crystal; symmetry; case; functional; E_vac − EF [eV]
tetragonal SrPdAgGe2; I-4m2; (112) facet, outermost layer Ge, subsurface SrPdAg; r²SCAN; 3.93